## (2×1) Si(001) at zero adsorbate coverage, reaction Ge2H6(g) → Ge2H5* + H* (dissociative adsorption) at facing atoms of two dimer rows (bare Si and bare Si), 2.36 nm² supercell
rev-vdW-DF2//r2SCAN+rVV10 results
remark: not checked against measurements
ΔE$_{ads}$ of the pre-reaction complex (negative when bound): -0.69 eV

## amorphous SiO2 with 4.1 F per nm², etch step (*O)SiF3 + ClF3(g) → *OClF2 + SiF4(g) (ClF3 breaking the last Si-O back bond; once the site has reacted with 2 HF), at the Si that starts bonded to F at 1.56, F at 1.57, F at 1.57 and O at 1.60 Å, whose 1.60 Å bond breaks, 1.45 nm² cell
HSE06-D3(BJ)//r2SCAN+rVV10 with a CCSD(T) cluster correction results
remark: not checked against measurements; one patch of a glass that a learned potential made; one site of one small amorphous model; the surface is metastable, as it has a lower form
ΔE$_{ads}$ prior to reaction (< 0 when bound): -0.35 eV
net energy change from isolated reactants to isolated products: 0.43 eV
E(adsorbed products) − E(separated reactants): 0.06 eV